DFT (PBE) run on CaCdSSe (Pmm2) finished: density = 3.571 g/cm³, mean distance to the nearest neighbour = 2.658 Å, lattice constant a = 4.395 Å, lattice constant b = 4.483 Å, lattice constant c = 6.220 Å, mean distance from the Ca site to its 4 nearest neighbours = 2.773 Å
PET-OMAD-S (machine-learned potential) run on SnSi₅C₂Ge₄ (Pm) finished: shear modulus (Hill average) = 35.91 GPa, Young's modulus (Hill average) = 92.87 GPa
PET-OMat-S (machine-learned potential) run on Hf₂Ti₂VSi₃ (Pm), under biaxial strain of -1.5% in the (010) plane finished: volume = 16.3 Å³ per atom
DFT (PBEsol) run on GaAlNAs (P3m1), +1.5% uniaxial strain along [1-100] finished: lattice constant a = 3.599 Å, lattice constant c = 5.979 Å, density = 4.647 g/cm³, mean distance to the nearest neighbour = 2.058 Å, shortest distance from As to its first shell of neighbours = 2.353 Å, longest distance from As to its first shell of neighbours = 2.442 Å
DFT-LDA run on γ-P3N5 (Imm2), -3.6% uniaxial strain along [001] finished: computed smallest direct gap = 3.098 eV
PET-MAD-S 1.6 (machine-learned potential) run on Al₄C₂Si (R3m) (remark: doubtful: it relaxed to a cell whose proportions differ from the given one's by over 8%) finished: lowest optical phonon at the zone centre (negative if imaginary) = 104.8 cm⁻¹
DFT (r2SCAN) run on NiPS₃, two-dimensional crystal, +4.5% in-plane biaxial strain (remark: doubtful) finished: density of states within about 0.2 eV of the Fermi level = 0.711 states/eV per atom, energy relative to the unstrained cell = 42.39 meV/atom, mean in-plane stress, positive in tension = 4.705 N/m
PBE+D3(BJ) run on MoVS₄ (P6̄m2), under biaxial strain of -3.6% in the (0001) plane finished: volume = 15.9 Å³ per atom